DFT-PBEsol run on TaNbWZn (I4/mmm) finished: density of states within about 0.4 eV of the Fermi level = 0.508 states/eV per atom, shear modulus (Hill average) = 92.91 GPa, Young's modulus (Hill average) = 242.1 GPa, highest zone-centre vibration of the computed cell = 236.1 cm⁻¹, energy of mixing from Nb2WZn and Ta2WZn in the P4/mmm structure = 0.367 meV/atom, Poisson's ratio (Hill average) = 0.303